First-principles data

Zn(C<sub>2</sub>H<sub>5</sub>)<sub>2</sub>F* dissociation into Zn(C<sub>2</sub>H<sub>5</sub>)F* and C<sub>2</sub>H<sub>5</sub>* on Ru(0001)
functional: rev-vdW-DF2
remark: this method puts whole depositions too far uphill
reaction energy E<sub>rxn</sub>, non-interacting separate adsorbates: -0.53 eV

gaseous RuCpMe(CO)2
functional: PBE0-D3(BJ)
permanent electric dipole moment: 3.34 D
ε<sub>HOMO</sub>: -6.70 eV
computed ΔE<sub>HOMO</sub>-LUMO: 6.02 eV
vibrational zero-point energy: 365.3 kJ mol⁻¹
S° at T = 298 K: 435 J/(mol K)
harmonic ν̃ of the most intense IR band: 2067 cm⁻¹